Within TASK, interstitial hydrogen close to the interface between pseudomorphic Al0.25Ga0.75N and GaN(0001) (2.5 Å into GaN from interface 2, N face (000-1) of GaN against Al0.25Ga0.75N, bonded to 1 N at charge +1 and to 3 Ga at charge -1) (remark: one site in one model; the same calculation in HSE06 missed its lab check) is found to have a transition level above valence band of GaN (+1/-1) of 2.42 eV.

near-interfacial nitrogen vacancy in the Al2O3/GaN(0001) system (4.1 Å inside GaN from its Ga-polar (0001) interface with Al2O3 (interface 1), bonded to 4 Ga) was studied in HISS (remark: one site in one model; a metastable level in HSE06; the same calculation in HSE06 missed its lab check), where its transition level above valence band of GaN (+3/+2) equals 0.92 eV and its transition level above valence band of GaN (+2/+1) equals 0.87 eV.

V_N near the Si3N4/GaN interface on the polar faces of GaN (3.7 Å from the Ga-face GaN (0001) interface (interface 1) into the amorphous Si3N4, bonded to 3 Si) was studied in HISS (remark: one site in one model; the defect moves or rebonds away from this site; includes a wider rearrangement of the stack; the same calculation in HSE06 missed its lab check), where its transition level above valence band of GaN (+1/-1) equals 2.98 eV.

Within r2SCAN, near-interfacial nitrogen vacancy in the SiO2/GaN(1-100) system (6.2 Å deep in GaN, measured from interface 2, 4-fold coordinated by Ga) (remark: one site in one model; the same calculation in HSE06 missed its lab check) is found to have a transition level above valence band of GaN (+1/0) of 2.36 eV.

an N dangling bond (backed by three Ga) with S in place of the N near the interface of Al2SiO5 on GaN(0001) (d = 1.2 Å into GaN, interface 2: N-polar GaN(000-1)/Al2SiO5) was studied in r2SCAN (remark: one site in one model; the same calculation in HSE06 missed its lab check), where its transition level above valence band of GaN (+1/0) equals 0.51 eV.

interstitial hydrogen close to the interface between pseudomorphic Al0.5Ga0.5N and GaN(0001) (2.4 Å into the Al0.5Ga0.5N from interface 1, the Ga face, (0001), of GaN against Al0.5Ga0.5N, bonded to 1 N at charge +1, bonded to 2 Al + 1 Ga at charge -1) was studied in HSE06 (remark: one site in one model; its depth differs with its charge; this method missed its lab check), where its transition level above valence band of GaN (+1/-1) equals 2.78 eV, its transition level below conduction band of GaN (+1/-1) equals 0.43 eV, its transition level above valence band of Al0.5Ga0.5N (+1/-1) equals 3.09 eV and its transition level below conduction band of Al0.5Ga0.5N (+1/-1) equals 1.06 eV.